{"formula": "InAl3As4", "sg": "P-43m", "case": "Rh on Al's site, an ordered alloy", "xc": "HSE06", "distance from the Rh atom to its nearest neighbour, As (charge +1) [Å]": 2.40, "displacement of the Rh atom from the lattice site (charge +1) [Å]": 0.03, "distance from the Rh atom to its nearest neighbour, As (charge 0) [Å]": 2.40, "displacement of the Rh atom from the lattice site (charge 0) [Å]": 0.14, "distance from the Rh atom to its nearest neighbour, As (charge -1) [Å]": 2.46, "displacement of the Rh atom from the lattice site (charge -1) [Å]": 0.01}